DFT results

Compound	Space group	Case	Functional	Remark	Result
TiMnGa2	P4/mmm	-	r2SCAN	-	bulk modulus 105 GPa
HfPdAu2	Pmmn	(021) surface	r2SCAN	-	work function 4.60 eV
monoclinic K<sub>2</sub>La<sub>2</sub>O(BO<sub>3</sub>)<sub>2</sub>	P2<sub>1</sub>/c, No. 14	-	MPB, on r2SCAN with the gap of HSE06	-	shortest wavelength at which a waveguide's dispersion is anomalous 613 nm
orthorhombic Ho<sub>2</sub>Mg<sub>3</sub>Ni<sub>2</sub>	Cmmm, No. 65	-	r2SCAN	-	bulk modulus 56 GPa
ZrTiInN	P-3m1	temperature: 300	Boltzmann equation in PET-OMat, on a structure that the potential relaxed and DFT didn't	without scattering by electrons or spins; metallic, and in good metals electrons carry most of the heat; the lattice part leaves out scattering by electrons, so may be too high	lattice thermal conductivity along b at 300 K by the Boltzmann equation in a learned potential 14.81 W/(m K); lattice thermal conductivity along c at 300 K by the Boltzmann equation in a learned potential 4.87 W/(m K)
trigonal Mg<sub>4</sub>CdSe<sub>5</sub>	P3m1, No. 156	-	HSE06	-	calculated band gap 2.58 eV
monoclinic LiTlCdSe<sub>3</sub>	Cm, No. 8	-	a fit to the RPA's screening (on r2SCAN's bands)	-	inverse range of the screening 1.13 Å⁻¹
cubic V<sub>7</sub>Ge	Im-3m, No. 229	-	Meep, on r2SCAN	-	wire-grid extinction ratio at 248 nm 29.8 dB; wire-grid transmittance at 248 nm 54 %
orthorhombic MnV<sub>2</sub>O<sub>5</sub>	Cmcm, No. 63	temperature: 300	Boltzmann equation in PET-OMat, on a structure that the potential relaxed and DFT didn't	-	mean width of the phonons, as a share of their frequency, at 300 K by the Boltzmann equation in a learned potential 3.77 %; share of the lattice thermal conductivity that is tunnelling between modes at 300 K by the Boltzmann equation in a learned potential 11.78 %; share of the heat-carrying phonons' scattering that is by four-phonon collisions at 300 K by the Boltzmann equation in a learned potential 20.0 %; free path beyond which half of the heat is carried at 300 K by the Boltzmann equation in a learned potential 8.2 nm
Ba2V3O9	P21	-	Boltzmann equation in r2SCAN+U	without scattering by spins	ratio of the best direction's lattice thermal conductivity to the worst's at 300 K by the Boltzmann equation in r2SCAN+U 1.56; lattice thermal conductivity in its worst direction at 300 K by the Boltzmann equation in r2SCAN+U 0.69 W/(m K); mean lattice thermal conductivity in r2SCAN+U at 300 K 0.883 W/(m K)
cubic VIrBe<sub>4</sub>	F-43m, No. 216	(110) surface plane	PBEsol	-	work function 4.64 eV
orthorhombic SrYGa<sub>3</sub>O<sub>7</sub>	Cmm2, No. 35	(131) surface plane	r2SCAN+rVV10	-	surface energy 1.23 J/m²
K2Ta15O32	P-1	-	r2SCAN	-	largest atomic moment 0.06 μB
rhombohedral Ca<sub>3</sub>LaIn<sub>4</sub>	R-3m, No. 166	-	r2SCAN	-	formation energy -0.60 eV per atom
CuGaTeS	Cc	gap: own, wavelength: 1000, thickness: 500	r2SCAN	-	calculated height of the onset of absorption above the band gap 0.19 eV; calculated Kane energy of the transition across the least direct gap 2.15 eV; refractive index at 1000 nm 3.03; birefringence at 1000 nm 0.013
monoclinic K<sub>2</sub>SrTi<sub>10</sub>O<sub>22</sub>	Cm, No. 8	-	r2SCANh	-	calculated band gap 4.07 eV